{"compound": "Fe2Co4GaSi", "space_group": "R-3m", "system": "(11-20) surface", "method": "r²SCAN", "work function Φ [eV]": 4.74}